am-InGaZnO₄ with a surface OH concentration of 6.9 per nm², C atom (bonded to 3 H and Si; one of 2 alike) of intact adsorbed SiMe2(NMe2)2, surface coverage 0.86 nm⁻² | HSE06 ΔSCF on r2SCAN+rVV10 geometries (remark: not checked against measurements; one small patch, and a learned potential made the glass; the surface is metastable, as it has a lower form; a bond of the surface opens) | C 1s photoemission peak shift on the binding-energy scale, taking C coordinated to 3 H and one Si in vapor-phase SiMe2(NMe2)2 as zero -0.45 eV
Ru(0001), with a full layer of H in fcc hollows, C atom (in C10H31N5Ta, which has no bond to the surface; bonded to 3 H and N; one of 10 alike) of reacted Ta(NMe2)5 (turned into C10H31N5Ta (with H from the slab, with no bond to the surface)), coverage 0.99 per nm² | r2SCAN ΔSCF on r2SCAN+rVV10 geometries (remark: not checked against measurements; other products may be lower; the hole is probably overscreened in this small cell; a charge-transfer final state, so the main line may lie higher) | ΔBE(C 1s) vs. C bonded to 3 H and N in Ta(NMe2)5(g), after adding the work function Φ of the adsorbate-free surface 0.77 eV | final-state (screening) part of the C 1s shift (relative to C bonded to 3 H and N in gaseous Ta(NMe2)5, after adding the adsorbate-free surface's work function) -1.60 eV
TiN(111) covered by 2/3 ML O + 1/3 ML OH, both on the N sites that continue the bulk lattice, C atom (in C4HF5, which has no bond to the surface; bonded to 2 C and F) of reacted hexafluorobutadiene (split into C4HF5 (with H from the slab, with no bond to the surface) and HF (with H from the slab, with no bond to the surface)), surface coverage 1.08 nm⁻² | PBEsol ΔSCF on r2SCAN+rVV10 geometries (remark: not checked against measurements; an idealized termination; other products may be lower; a charge-transfer final state, so the main line may lie higher) | core-level C 1s binding-energy shift (relative to C bonded to 2 C and F in gaseous C4F6, after adding the adsorbate-free surface's work function) -3.31 eV
clean (111) surface of copper, C atom (bonded to H, 2 C and Co; one of 5 alike) of intact adsorbed CoCp(CO)2, surface coverage 1.14 nm⁻² | RPBE ΔSCF on r2SCAN+rVV10 geometries (remark: not checked against measurements) | core-level C 1s binding-energy shift (relative to C bonded to H, 2 C and Co in gaseous CoCp(CO)2, after adding the adsorbate-free surface's work function) -1.72 eV
bare Mo(110), C atom (in CH3O; bonded to 3 H and O) of reacted Si(nPr)(OMe)3 (split into C5H13O2Si (on Mo) and CH3O (on Mo)), coverage 0.65 per nm² | PBEsol ΔSCF on r2SCAN+rVV10 geometries (remark: not checked against measurements; other products may be lower) | core-level C 1s binding-energy shift (relative to C bonded to 3 H and O in gaseous Si(nPr)(OMe)3, after adding the adsorbate-free surface's work function) -1.25 eV
bare C54-TiSi2(001), C atom (in C4H10Ga; bonded to 2 H, C and Ga) of reacted GaEt3 (split into C4H10Ga (on Si and Ti) and C2H5 (on Si and Ti)), coverage 0.64 per nm² | r2SCAN ΔSCF on r2SCAN+rVV10 geometries (remark: not checked against measurements; the thin slab distorts; the surface is metastable, as it has a lower form; other products may be lower) | core-level C 1s binding-energy shift (relative to C bonded to 2 H, C and Ga in gaseous GaEt3, after adding the adsorbate-free surface's work function) -1.18 eV | initial-state part of the C 1s shift (relative to C bonded to 2 H, C and Ga in gaseous GaEt3, after adding the adsorbate-free surface's work function) 1.18 eV | final-state (screening) part of the C 1s shift (relative to C bonded to 2 H, C and Ga in gaseous GaEt3, after adding the adsorbate-free surface's work function) -2.36 eV
am-Al₂O₃ with a surface OH concentration of 7.2 per nm², C atom (bonded to H, O and 2 C) of intact adsorbed AlMe2(OiPr), surface coverage 0.90 nm⁻² | r2SCAN ΔSCF on r2SCAN+rVV10 geometries (remark: not checked against measurements; one small patch, and a learned potential made the glass; the surface is metastable, as it has a lower form; a bond of the surface opens) | ΔBE(C 1s) vs. C bonded to H, O and 2 C in AlMe2(OiPr)(g) -0.26 eV | initial-state part of the C 1s shift (relative to C bonded to H, O and 2 C in gaseous AlMe2(OiPr)) 0.58 eV | final-state (screening) part of the C 1s shift (relative to C bonded to H, O and 2 C in gaseous AlMe2(OiPr)) -0.84 eV
non-crystalline HfO₂ carrying 6.7 fluorine atoms per nm² of surface, C atom (bonded to 2 C and N) of intact adsorbed aniline, surface coverage 0.84 nm⁻² | PBEsol ΔSCF on r2SCAN+rVV10 geometries (remark: not checked against measurements; one small patch, and a learned potential made the glass; the surface is metastable, as it has a lower form) | C 1s core-level shift relative to C bonded to N and 2 C in gas-phase aniline 0.66 eV
SiO₂ (amorphous, Si-CH₃ coverage 4.1 nm⁻²), C atom (in C2H4O; bonded to H, O and C, and to C of the surface) of reacted MeCHO (turned into C3H7O (with CH3 from the slab, on Si)), surface coverage 0.69 nm⁻² | r2SCAN ΔSCF on r2SCAN+rVV10 geometries (remark: not checked against measurements; one small patch, and a learned potential made the glass; other products may be lower) | core-level C 1s binding-energy shift (relative to C bonded to H, O and C in gaseous MeCHO) -2.81 eV | initial-state part of the C 1s shift (relative to C bonded to H, O and C in gaseous MeCHO) -1.19 eV | final-state (screening) part of the C 1s shift (relative to C bonded to H, O and C in gaseous MeCHO) -1.62 eV
clean Si(100)-p(2×2) with buckled dimers, C atom (in C3H9Si; bonded to 3 H and Si; one of 3 alike) of reacted SiMe3(OH) (split into C3H9Si (on Si) and OH (on Si)), surface coverage 0.85 nm⁻² | r2SCAN ΔSCF on r2SCAN+rVV10 geometries (remark: not checked against measurements; other products may be lower) | core-level C 1s binding-energy shift (relative to C bonded to 3 H and Si in gaseous SiMe3(OH)) -0.77 eV | initial-state part of the C 1s shift (relative to C bonded to 3 H and Si in gaseous SiMe3(OH)) 0.85 eV | final-state (screening) part of the C 1s shift (relative to C bonded to 3 H and Si in gaseous SiMe3(OH)) -1.62 eV
pristine RuAl (110) facet, C atom (bonded to N and 3 C) of intact adsorbed tBuNH2, surface coverage 1.00 nm⁻² | PBEsol ΔSCF on r2SCAN+rVV10 geometries (remark: not checked against measurements; the hole is probably overscreened in this small cell) | core-level C 1s binding-energy shift (relative to C bonded to N and 3 C in gaseous tBuNH2, after adding the adsorbate-free surface's work function) -0.21 eV
model 4 of the polar SiO₂/4H-SiC interfaces, C atom (bonded to 4 Si at 1.87 to 1.92 Å; 0.7 Å into the 4H-SiC from the interface at the C face (000-1) of 4H-SiC) in a stack | PBEsol ΔSCF on HSE06 geometries (remark: atoms' shifts narrowly missed their lab check; one small model of the interface) | ΔE_B(C 1s) referenced to the average line position inside the 4H-SiC layer 0.40 eV | initial-state term of ΔE_B(C 1s) relative to the mean E_B inside the 4H-SiC 0.23 eV | core-hole screening contribution to the C 1s shift with respect to the average line in the interior of the 4H-SiC 0.17 eV